Task: estimate the r2SCAN + SOC result for B3 V2 in Cmcm (remark: not checked against measurements).
Answer: S_F, summed over both spins 30.2 Å⁻², Fermi velocity averaged over the Fermi surface 4.38 ×10⁵ m/s and Fermi-level DOS per atom 0.393 states/(eV atom)

Q: What does RPBE give for A15 Mo3Ge (remark: not checked against measurements)?
A: The S_F, summed over both spins is 31.7 Å⁻², the Fermi velocity averaged over the Fermi surface is 5.95 ×10⁵ m/s and the Fermi-level DOS per atom is 0.524 states/(eV atom).

Task: estimate the DFT (PBEsol) result for tetragonal MoSi2 (remark: not checked against measurements).
Answer: S_F, summed over both spins 5.96 Å⁻², Fermi velocity averaged over the Fermi surface 6.16 ×10⁵ m/s and Fermi-level DOS per atom 0.0819 states/(eV atom)

Q: What does r2SCAN + SOC give for Cu2 Mg1 in Fd-3m (remark: not checked against measurements)?
A: The S_F, summed over both spins is 37.9 Å⁻², the Fermi velocity averaged over the Fermi surface is 9.71 ×10⁵ m/s and the Fermi-level DOS per atom is 0.375 states/(eV atom).

Task: estimate the HSE06 hybrid DFT result for epsilon-NiIn in P6/mmm (remark: not checked against measurements; this method has a lower state, which isn't used).
Answer: S_F, summed over both spins 22.7 Å⁻², Fermi velocity averaged over the Fermi surface 9.68 ×10⁵ m/s and Fermi-level DOS per atom 0.304 states/(eV atom)

Q: What does r2SCAN meta-GGA give for Li2RhAl in F-43m (remark: not checked against measurements)?
A: The S_F, summed over both spins is 31.8 Å⁻², the Fermi velocity averaged over the Fermi surface is 8.84 ×10⁵ m/s and the Fermi-level DOS per atom is 0.302 states/(eV atom).

Q: What does LAK give for L10 TiGa (remark: not checked against measurements)?
A: The S_F, summed over both spins is 30.7 Å⁻², the Fermi velocity averaged over the Fermi surface is 5.27 ×10⁵ m/s and the Fermi-level DOS per atom is 0.587 states/(eV atom).

Q: What does HSE06 hybrid DFT give for α-ThSi2-type LaSi2 in I41/amd (remark: not checked against measurements)?
A: The S_F, summed over both spins is 20.7 Å⁻², the Fermi velocity averaged over the Fermi surface is 8.49 ×10⁵ m/s and the Fermi-level DOS per atom is 0.367 states/(eV atom).